Simulation summary

crystal, space group, system, theory, remark, result
clean GaAs(110) surface, -, "Al atom (bonded to O and 2 C, and to As of the surface) of intact adsorbed AlMe2(OiPr), coverage 0.74 per nm²", HSE06 ΔSCF on r2SCAN+rVV10 geometries, not checked against measurements, ΔBE(Al 2p3/2) vs. Al bonded to O and 2 C in AlMe2(OiPr) gas -1.41 eV
isolated slab with 8 metal-atom layers built from bulk P21/c ZrO2 in the (101) orientation, -, with 3 H2O taken up on each face per 42 Å² cell, r2SCAN+rVV10, not checked against measurements, "relative change in interlayer spacing from the bulk value for cation layers 1 and 2 (layer 1 at the surface, mean of the two faces) -5.1 %; relative change in interlayer spacing from the bulk value for cation layers 2 and 3 (layer 1 at the surface, mean of the two faces) 3.4 %; relative change in interlayer spacing from the bulk value for cation layers 3 and 4 (layer 1 at the surface, mean of the two faces) -0.3 %; relative change in interlayer spacing from the bulk value for cation layers 4 and 5 (layer 1 at the surface, mean of the two faces) 1.6 %"
surface dissociation step AlH(CH3)2Cl* + * → Al(CH3)2Cl* + H* on Al/Ru-terminated RuAl(110), -, -, harmonic transition-state theory on optB88-vdW//rev-vdW-DF2, the same calculation in rev-vdW-DF2 missed its lab check on barriers; the saddle is mainly another motion than the bond's breaking; further bonds break past the saddle, "decadic logarithm of the forward rate coefficient in s⁻¹ at 200 °C 12.6; decadic logarithm of the forward rate coefficient in s⁻¹ at 300 °C 12.6; decadic logarithm of the forward rate coefficient in s⁻¹ at 400 °C 12.7; log10 of the reverse rate constant in s⁻¹ at 300 °C, per site at unit coverages 7.8"
polar o-HfO2 with 6.25% of the cations replaced by Er and 1.56% of the O sites left vacant as compensation, -, "(001) film at 0% biaxial strain, one quasi-random Hf30Er2O63 cell, uniform polarization reversal with oxygen crossing the cation planes, through Pbcm", r2SCAN+rVV10, -, anion switching displacement relative to the cations (mean) 0.702 angstrom; average effective charge carried by an anion during switching -2.03 e
amorphous In-Zn oxide (In:Zn = 1:5), -, "In atom (bonded to 5 O; to 6 O without the defect; 2.50 Å from the defect) at an O vacancy (charge 0; the missing O was bonded to 1 In and 3 Zn; nearest metals Zn at 1.7 Å, Zn at 1.7 Å, Zn at 1.7 Å, In at 2.5 Å and In at 3.4 Å)", HSE06 on r2SCAN geometries, "such values missed their lab check, which had only other elements; a learned potential made the glass", C_Q (e²qQ/h) of ¹¹⁵In -206 MHz
"H interstitial defect in amorphous InGaZnO4, cooling rate = 3 K/ps", -, "168-atom sample no. 7, Fermi level at the conduction band minimum, against ½H2", HISS, a learned potential made the glass; not checked against measurements, ΔEf of OH adjacent to two trapped electrons at its lowest-energy site (q = -1) -0.23 eV
the reaction NiCp(NO)* → Ni(NO)* + (Cp)* on Ni/Si-terminated NiSi(111) precovered with 5.2 CH3 per nm², -, 1.16 nm² cell, harmonic transition-state theory on optB88-vdW//rev-vdW-DF2, "the same calculation in rev-vdW-DF2 missed its lab check on clean surfaces' barriers; the layer rearranges into a higher form than its reference, and a lower one may exist; an adsorbed state may be short-lived; a lower path may have been missed; may be too fast, as any rise to the separated fragments isn't counted", decadic logarithm of the forward rate coefficient in s⁻¹ at 200 °C -4.1; decadic logarithm of the forward rate coefficient in s⁻¹ at 300 °C -0.9; decadic logarithm of the forward rate coefficient in s⁻¹ at 400 °C 1.4
interstitial Ru in amorphous TiSi2O6, -, "charge 0, mean over cells' lowest sites", HSE06 on r2SCAN geometries, not checked against measurements; a learned potential made the glass; an electronic state is unsure, solution energy (atomic Ru reference) -2.14 eV
step CH3OH* → CH2OH* + H* on COD-precovered Ru(0001) (1.3 COD/nm²), -, "1.59 nm² cell, cod: 1,5-cyclooctadiene", r2SCAN+rVV10//rev-vdW-DF2, the same calculation in rev-vdW-DF2 missed its lab check on clean surfaces' barriers; the clean surface's cell may differ in width, "ΔΔE_TS (covered − clean, each vs. gas phase) 0.31 eV"
bare Ta(110) surface, -, "reaction O2 → O* + O* (dissociative adsorption), 1.23 nm² cell", RPBE//r2SCAN+rVV10, not checked against measurements, E(product) − E(separated reactants) -9.21 eV
4H-carborundum, P63mc, "Cl_C-P_Si pair, 4H polytype, charge +1, spin 1/2, on the hexagonal site of C and the hexagonal site of Si, about Cs symmetry, nucleus: Cl with 3 Si at 2.20 to 2.46 Å, part of the defect, 2.46 Å from the atom with the most spin", PBEsol on HSE06 geometries, -, CQ(³⁵Cl) 21.2 MHz; spin-up minus spin-down electron count in the atom's Voronoi cell 0.023 electrons
the reaction Ni(acac)2* → Ni(acac)* + acac* on Al/Ni-terminated NiAl(110) precovered with 3.0 C2H5 per nm², -, "1.64 nm² cell, acac: acetylacetonate", harmonic transition-state theory on RPBE//rev-vdW-DF2, "the path may rise further; only an estimate, as no saddle converged; may be too fast, as any rise to the separated fragments isn't counted", decadic logarithm of the reactive sticking coefficient at 300 °C in the absence of blocking by the layer -16.6
"aqueous cleavage of the Ga-O bond of Ga(OH)2(H2O)-OSn(OH)3 (a cluster model of an oxide of In, Ga, Zn or Sn, such as IGZO or ITO) by water", -, "3 further explicit waters, in pure water, hydrolysis", ωB97M-V/C-PCM//B3LYP-D4, "this method missed its lab check; the change with temperature is unreliable; the metal has fewer neighbors than in many solids, so may react far more easily than its film; the metal may hold too few waters; ωB97M-V's barriers on metals are below measured ones; forms with a further bridge, which can be much lower, were left out", common logarithm of the transition-state theory (TST) rate per bond per second in pure water at 80 °C 8.0; common logarithm of the transition-state theory (TST) rate per bond per second in pure water at 160 °C 9.0
TiN(111) surface with every next-layer N site occupied by NH, -, "reaction N-H* + SiH(NMe2)3 → N-SiH(NMe2)2* + HNMe2 (first ligand exchange), 0.93 nm² cell", rev-vdW-DF2//r2SCAN+rVV10, not checked against measurements, "adsorption energy of the reactant before it reacts (negative values mean binding) -0.59 eV; energy change on going from the separated reactants to the separated products -0.35 eV; ΔE_rxn from the separated reactants to the adsorbed products, prior to desorption -0.85 eV; desorption energy E_des (gaseous product) 0.50 eV"
antipolar orthorhombic Pbca Hf0.5Zr0.5O2 with an yttrium cation fraction of 12.5% and a compensating oxygen-vacancy concentration of 3.12% of O sites, -, "clamped to the polar phase's (111) plane at -2% biaxial strain, in its own lowest orientation, one quasi-random Hf14Zr14Y4O62 cell", r2SCAN+rVV10, not checked against measurements, ΔE relative to the polar Pca2_1 film 5.4 meV per formula unit
2H-aluminium nitride, -, "Li_Al-S_N pair, in its lowest form at each charge", DFT-r2SCAN, not checked against measurements, "min eig(Pij), elastic dipole tensor, q = +1, EF − E_VBM = 0 (positive for expansion) 15.5 eV; median eigenvalue of Pij for q = +1 and EF = Ev (positive = lattice expansion) 16.2 eV; highest elastic dipole principal value for the defect with charge +1, Fermi level at the top of the valence band (expansion positive) 19.9 eV"